When K2PtTe2 [Immm] is calculated with HSE06, the theoretical band gap is 1.5 eV.
When monoclinic Ti4IrS8 [C2/m] is calculated with r²SCAN, the density of states at the Fermi energy is 0.48 per eV per atom.